- OH-terminated α-cristobalite SiO2(101) with 4.9 single Si-OH groups per nm², band of the rock of CH3 bonded to C (mixed with the C-C stretch of CH3 bonded to C; the 2nd highest in wavenumber of 3 such; one mode per cell) at the reacting site after the step O-H* + SiMe3(OEt) → O-SiMe2(OEt)* + CH4, cell area 1.6 nm²: rev-vdW-DF2 (remark: such values missed their lab check in r2SCAN+rVV10; the product may have lower forms) harmonic wavenumber 1091 cm-1